bare NiAl(110), O atom (bonded to H and C, and to Al of the surface) of intact adsorbed MeOH, coverage 1.08 per nm² | r2SCAN ΔSCF on r2SCAN+rVV10 geometries (remark: not checked against measurements) | core-level O 1s binding-energy shift (relative to O bonded to H and C in gaseous MeOH, after adding the adsorbate-free surface's work function): -0.36 eV | initial-state part of the O 1s shift (relative to O bonded to H and C in gaseous MeOH, after adding the adsorbate-free surface's work function): 2.87 eV | final-state (screening) part of the O 1s shift (relative to O bonded to H and C in gaseous MeOH, after adding the adsorbate-free surface's work function): -3.23 eV
elementary step Mo(CO)(NO)* + * → Mo(CO)* + NO* on Mo(110) | rev-vdW-DF2 (remark: this method puts whole depositions too far uphill) | energy of reaction with all species adsorbed separately: 0.44 eV
monolayer Cl-terminated Si(111) (one Cl per top Si atom) after uptake of a further 1.7 Cl atoms per nm², removal of one surface atom as SiCl4(g), A = 1.15 nm² per surface cell | r2SCAN+rVV10 (remark: not checked against measurements; a rebuilt layer, which a real surface needn't reach; an upper bound) | ΔE_rem (minimum over sites found, any ligands supplied by the surface): 1.48 eV
CO/MoSi2(10-11) (hexagonal phase, Si termination) | detailed balance with unit sticking on rev-vdW-DF2 (remark: this method missed its lab check on binding energies) | base-10 logarithm of the desorption rate constant in s⁻¹ at 200 °C: 1.8 | base-10 logarithm of the desorption rate constant in s⁻¹ at 300 °C: 4.2 | base-10 logarithm of the desorption rate constant in s⁻¹ at 400 °C: 5.9
gaseous GaH(NH2)2, name: diamidohydridogallium | B2GP-PLYP-D3(BJ)//ωB97X-D3(BJ) (remark: not checked against measurements; the ion is at best metastable) | adiabatic EA: -0.38 eV | vertical electron detachment energy of the anion: 0.46 eV
bare TiSi2(001) in the C54 phase, reaction Hf(NMe2)4 → C8H23HfN4* + H* (by C-H scission; Hf(NMe2)4 = tetrakis(dimethylamido)hafnium) at a full inhibitor layer of butanal (bound by butanal → C4H7O* + H*; 3.8 per nm²), slab cell with a surface area of 1.57 nm² | rev-vdW-DF2//r2SCAN+rVV10 (remark: not checked against measurements; an unconfirmed saddle; the inhibitors move aside, over an unknown barrier; the slab has a lower form) | ETS relative to the separated reactants: 0.16 eV | activation barrier from the adsorbed state: 1.04 eV | increase in TS energy caused by the inhibitor, relative to the uninhibited surface, each at its best site: 2.41 eV
Hf-site Si near the a-HfO2/a-InGaZnO4 interface, 6-coordinated site (all O) in amorphous HfO2, 2.5 Å away from interface 2 | TASK (remark: one site in one model; one charge is only metastable; the glass itself may hold the carrier; includes a wider rearrangement of the stack; the same calculation in HSE06 missed its lab check) | Et − Ev (+1/0), a-InGaZnO4: -0.02 eV
R-type (AbA BcB) heterobilayer of MoSSe atop WSe2 (S-Mo-Se with S at the interface), stacking notation starts at the bottom, capitals mark anions, common in-plane lattice imposed on the layers | rev-vdW-DF2 with spin-orbit coupling (remark: not checked against measurements) | VBM at K relative to the vacuum level above: -4.532 eV | layer 1 character of the valence-band maximum (bottom layer = 1): 100 % | layer 2 character of the valence-band maximum (bottom layer = 1): 0.00 % | CBM at K vs. vacuum (top surface): -4.024 eV | layer 1 contribution to the CBM (layers counted from the bottom): 0.00 % | layer 2 contribution to the CBM (layers counted from the bottom): 100 %
TaN(001)/m-HfO2(001)/TaN(001) stack, Ta atom (bonded to 5 N at 2.29 to 2.37 Å, 1 Ta at 2.82 Å and 1 Hf at 3.16 Å; in the electrode's outer plane) in a stack | r2SCAN ΔSCF (remark: atoms' shifts narrowly missed their lab check; one small model of the interface; the stack has a lower, rebuilt form) | shift in Ta 4f core-electron binding energy (CEBE) on going from TaF5 gas (vacuum-level zero) to the solid (Fermi-level zero): -12.25 eV | Ta 4f chemical shift from the mean binding energy in the electrode interior: -0.31 eV
Cl-terminated Si(100)-(2×1) (one Cl per dimer atom) vs. a-SiO2 (4.1 OH/nm²), initial uptake of AsH3 with no inhibitor, p_precursor = 10 Pa | transition-state theory on ωB97M-V//r2SCAN+rVV10 (no better than guessing on published processes) (remark: r2SCAN+rVV10 missed its lab check on sticking probabilities; first steps on ideal surfaces, not a film's selectivity; one patch of a glass that a learned potential made; the limits are for a further step that takes 1 s or no time; the slab has a lower form; this approach missed its lab check on selectivity) | lower bound on log10 of the ratio of the uptake rate on Cl-terminated Si to that on SiO2 at 400 °C: 6.2 | lower bound on log10 of the ratio of the uptake rate on Cl-terminated Si to that on SiO2 at 500 °C: 5.3 | lower bound on log10 of the ratio of the uptake rate on Cl-terminated Si to that on SiO2 at 600 °C: 4.6 | log10 uptake rate ratio (Cl-terminated Si/SiO2, 400 °C, upper bound): 9.5 | log10 uptake rate ratio (Cl-terminated Si/SiO2, 500 °C, upper bound): 8.2 | log10 uptake rate ratio (Cl-terminated Si/SiO2, 600 °C, upper bound): 7.2
6-cation-layer free-standing (0001) slab of hexagonal wurtzite ZnO (P63mc), 2×2 slab, F⁻ on the positive side and H⁺ on the negative side, each at a coverage of 2 per 36 Å² | r2SCAN+rVV10 (remark: not checked against measurements; sensitive to the arrangement of H; the k-mesh can miss a band edge) | ionization potential of the positively poled surface: 6.84 eV | ionization potential of the negatively polarized surface: 4.75 eV | E_vac − E_CBM at the positive polar face: 5.50 eV | electron affinity χ of the negatively poled surface: 3.41 eV | calculated VBM–CBM gap (counting any surface states): 1.34 eV
CCHCHC(C)CHC(ads) → CCHCHCCHC(ads) + C(ads) on Ru(0001) | harmonic transition-state theory on optB88-vdW//rev-vdW-DF2 (remark: the same calculation in rev-vdW-DF2 missed its lab check on barriers) | log₁₀ of the forward rate constant kf (s⁻¹) at 200 °C: 4.0 | log₁₀ of the forward rate constant kf (s⁻¹) at 300 °C: 5.6 | log₁₀ of the forward rate constant kf (s⁻¹) at 400 °C: 6.8 | log₁₀(k_−1/s⁻¹), reverse step, per site with θ = 1 for each reacting adsorbate, T = 300 °C: 3.5
the gas-phase dissociation Sn(tBu)(NMe2)⁺ → Sn(tBu) + NMe2⁺ | ωB97M-V//ωB97X-D3(BJ) (remark: not checked against measurements; a ground state's spin is unsure; the ion is taken intact, though it has a lower isomer) | ΔE_diss(0 K): 4.44 eV
AlCl3 adsorbed on Cl-terminated Ge(111), with one Cl on each top Ge atom, molecular adsorption, coverage 0.80 nm⁻² | RPBE-D3//r2SCAN+rVV10 (remark: not checked against measurements) | E_ads (vs. ½ Al2Cl6): 0.31 eV
sinoite (disilicon dinitride oxide), V_O-V_Si complex, charge -1, spin 1/2, about C1 symmetry, nucleus: O with 2 Si at 1.61 to 1.63 Å, 2.79 Å from the atom with the most spin | HSE | ¹⁷O isotropic hyperfine coupling constant: 3.10 MHz | A_dip(¹⁷O) (A∥ = A_iso + 2A_dip): -0.26 MHz | ¹⁷O quadrupolar coupling constant CQ: -5.45 MHz | asymmetry parameter of the electric-field-gradient (EFG) tensor: 0.08 | Voronoi spin population of the atom: -0.001 electrons
solid Zn(C14H24N)(C5Me5) (C14H24N has SMILES Cc1c(C)c(C)[c-](CCCN(C)C)c1C), molecular crystal, space group P21/c, 4 formula units per primitive cell | rev-vdW-DF2 | Zn-C bond length (avg.): 2.067 angstrom | Zn-N bond length (avg.): 2.175 angstrom | shortest C···H contact between neighbouring molecules: 2.63 angstrom | shortest intermolecular d(H···H): 2.21 angstrom | shortest intermolecular d(C···C): 3.40 angstrom